Calculated properties

[OFR2] TaIr2Cu (I4/mmm), +0.8% (001) biaxial strain: atomic volume = 14.4 Å³/atom
[r2SCAN+SOC] PtRhCuAl3 (Pmm2), on the lattice of PtAgCuAl3: density of states within about 0.2 eV of the Fermi energy = 0.455 states/eV per atom